DFT results

| compound | system | functional | remark | shortest Cu-Cu bond length at the adsorbate/surface interface [Å] | nearest surface Cu distance from adsorbate O [Å] | nearest surface Cu distance from adsorbate C [Å] | longest intra-adsorbate C-C bond length [Å] | longest intra-adsorbate C-O bond length [Å] | Cu–P bond length in the adsorbate [Å] |
|---|---|---|---|---|---|---|---|---|---|
| Cu(P(CH3)3)(acac) adsorbed on Al-terminated θ-CuAl2(001) precovered with 21.9 Cu per nm² | 1.83 nm² cell, acac: acetylacetonate | rev-vdW-DF2 | the surface itself rearranges; a bond is so stretched that an adsorbate may be little more than its pieces; the layer rearranges into a lower form than its reference; an adsorbed state may be short-lived; it may split as it lands; the layer is metastable | 2.41 | 2.05 | 2.17 | 1.51 | 1.28 | 2.24 |